Simulation summary

Compound & Space group & Case & Theory & Remark & Result & experimental value \\
\hline
Al4TeSeS2 & P3m1 & at 3 GPa & HSE06@PBE & - & calculated E$_{g}$ (direct) 2.014 eV & - \\
AgFeC2O6 & R-3 & - & PBE & not the ground state & hole effective mass (harmonic mean over directions) 2.309 m₀; modulus of rigidity (Hill average) 26.77 GPa; Hill Young's modulus E$_{H}$ 71.17 GPa; second-order elastic constant C$_{11}$ 162.3 GPa; second-order elastic constant C$_{12}$ 62.60 GPa; second-order elastic constant C$_{13}$ 45.66 GPa & - \\
Sn$_{2}$Ge$_{3}$Si$_{3}$ & Cm, monoclinic & +0.8% uniaxial strain along [001] & PBE0 & - & calculated energy gap 0.00 eV & - \\
HfPtSe4 & P-3m1 & -2.25% biaxial strain in the (0001) plane & LDA & - & average DOS within approximately ±0.2 eV of the Fermi level 0.125 states/eV per atom & - \\
TiHfO$_{4}$ & C2/m, monoclinic & - & PET-OMat-S (machine-learned potential) & - & average volume per atom 12.9 Å³/atom & - \\
TiZr$_{2}$GeO$_{8}$ & Cm, monoclinic & -1.2% biaxial strain in the (010) plane & SevenNet-0 (machine-learned potential) & - & energy relative to the unstrained structure 3.484 meV/atom; mean in-plane normal stress in the tension-positive convention -3.470 GPa & - \\
MoGeHf & I4mm, tetragonal & - & PBE & - & average DOS within approximately ±0.2 eV of the Fermi level 0.412 states/eV per atom; average Fermi velocity 3.071 10⁵ m/s & - \\
InCuCo$_{2}$ & P3m1, trigonal & - & LAK & doubtful: it includes the strain energy of another functional's geometry & formation enthalpy 0.38 eV atom⁻¹ & - \\
SnFeLiO$_{4}$ & I$\bar{4}$m2, tetragonal & - & PBE & - & net magnetization 0.00 Bohr magnetons per atom & - \\
SnCdPbTe$_{4}$ & R3m, rhombohedral & -4.5% uniaxial strain along [0001], other dimensions held & rev-vdW-DF2 & - & mean nearest-neighbour distance 3.027 Å; min. Pb–1NN distance 3.163 Å; longest Pb bond length in the first coordination shell 3.175 Å & - \\
Cd2HgF6 & C2/m & - & PBEsol & - & formation enthalpy -1.92 eV atom⁻¹ & - \\
MnCa$_{2}$P$_{2}$O$_{9}$ & C2/c, monoclinic & - & PBE+U & - & calculated band gap on the k-point mesh, which may exceed the true gap (0 if below 0.1 eV) 0.49 eV & - \\
SiGe & Cm, monoclinic & +3% biaxial strain in the (001) plane & r2SCAN+rVV10 & - & calculated energy gap 0.36 eV & Si0.5Ge0.5 (alloy, amorphous): optical gap 1.43 eV (film, hydrogenated a-Si,Ge:H, about 50 at.% Ge, magnetron sputtered, Tauc plot) \\
Ni$_{3}$CoSi$_{8}$ & Cmmm, orthorhombic & +1% biaxial strain in the (001) plane, other dimensions held & PBEsol & - & calculated energy gap 0.00 eV & - \\
PdHfSe$_{4}$ & P2/m, monoclinic & +2% biaxial strain in the (100) plane & PBE & - & calculated energy gap 0.00 eV & - \\
Ge3Si & P-3m1 & - & PBE0 & - & calculated E$_{g}$ (direct) 1.470 eV & - \\